Calculated properties

| Crystal | Space group | System | Method | Remark | Result | measured |
|---|---|---|---|---|---|---|
| Cu₂MgSiSeS₃ | Pmn2₁ | - | r²SCAN | - | formation energy from the elements -0.8 eV atom⁻¹ | - |
| FePd₅ | Cmmm | - | OFR2 | - | total magnetic moment per atom 0.8 μB per atom | - |
| KHS₃ | P2₁ | - | r²SCAN+rVV10 | - | bulk modulus K 18 GPa | - |
| TmNiSn | Pnma | - | r²SCAN | - | formation energy from the elements -0.7 eV atom⁻¹ | - |
| CuMg₂GaS₄ | I4̄ | - | AFQMC on cohesion (with the RPA's size correction) | - | E_coh (AFQMC) 3.93 eV atom⁻¹; proportion of the cohesion energy arising from correlation effects 35 % | - |
| epsilon-iron monosilicide | - | - | r²SCAN | the magnetic order is undecided | largest atom-resolved magnetic moment 1.50 Bohr magnetons; saturation magnetisation μ_0M_s 0.00 T; abs((N_↑ − N_↓)/(N_↑ + N_↓)) at E_F 0.00 %; energy gain of the FM state over the most stable alternative spin configuration -3 meV per magnetic atom | FeSi (phase not stated): saturation moment per atom = 0.1 μB (5 K, disordered alloy, per Fe atom, magnetisation measurements) |
| SrCa2Ti2O7 | I4/mmm | - | HSE06 | - | calculated band-gap energy 3.4 eV | - |
| MgMnTi₂O₆ | R3 | - | G0W0 from HSE06 | - | spin-conserving E_g^dir (G0W0/HSE06) 4.28 eV; CBM exchange splitting (G0W0, HSE06 starting point) 0.00 eV; QP energy gap E_g from HSE06-based G0W0 4.25 eV; splitting between majority- and minority-spin valence band edges in HSE06-based G0W0 0.00 eV | - |
| Ni6SnTe2 | I-4m2 | - | r²SCAN | - | bulk modulus K 121 GPa | - |
| Sc6SbSe5 | C2/m | (10-1) surface | r²SCAN | - | surface energy γ 0.5 J/m2 | - |
| Hf₂NbIn(001) surface | P4/mmm | - | r²SCAN | - | surface energy γ 1.5 J/m2 | - |
| Er₂Co₂Al | Immm | - | r²SCAN | - | volume per atom 18 A^3/atom | - |
| Hf₃Cr₂Ga₆ | Pmmn | - | r²SCAN | - | formation energy from the elements -0.4 eV atom⁻¹ | - |
| KBiTe2 | R-3m | - | HSE06 | - | calculated band-gap energy 1.6 eV | - |
| Nd₂Fe₁₅Co₂ | R3̄m | - | r²SCAN | - | modulus of rigidity (G) 58 GPa; Young's modulus 152 GPa | - |
| Ca₂NiGa₃ | Cm | - | r²SCAN | - | crystallographic density D_x 4.85 g/cm3; energy above the convex hull of competing phases 41 meV per atom; crystal binding energy relative to isolated atoms 3.40 eV atom⁻¹; N(E_F) 0.38 per eV per atom | - |